Simulation summary

r2SCAN+rVV10 predicts that K3CeBi2Te6 in C2/m has a saturation magnetization of 0.026 T.

r²SCAN predicts that LiNp2O8V in #65 has a saturation magnetization of 0.32 T and a Fermi-level spin polarization of 100 %.

r2SCAN+rVV10 gives Cl8InNp2 in #12 a saturation magnetization of 0.29 T and a Fermi-level spin polarization of 100 %.

r²SCAN predicts that NbNi8 in I4/mmm has a saturation magnetization of 0.29 T and a Fermi-level spin polarization of -68 %.

r²SCAN predicts that FeSi2 in #12 has a saturation magnetization of 0.031 T and a Fermi-level spin polarization of 51 %.

r²SCAN gives CaY5In3 in P63/mcm a saturation magnetization of 0.080 T and a Fermi-level spin polarization of 59 %.

r2SCAN+rVV10 predicts that Se4TeV in #12 has a saturation magnetization of 0.087 T and a Fermi-level spin polarization of 54 %.

r²SCAN gives Al3CoIrNiZr3 in #174 a saturation magnetization of 0.052 T and a Fermi-level spin polarization of 15 %.

r²SCAN predicts that CoNi14Zn in #38 has a saturation magnetization of 0.78 T and a Fermi-level spin polarization of -71 %.

r²SCAN gives Ni3Pt2Rh in #123 a saturation magnetization of 0.67 T and a Fermi-level spin polarization of -59 %.

r²SCAN gives Na3Np2S6Sc in #12 a saturation magnetization of 0.34 T.

r²SCAN gives Ni3Ta2Zn in #194 a saturation magnetization of 0.26 T and a Fermi-level spin polarization of 18 %.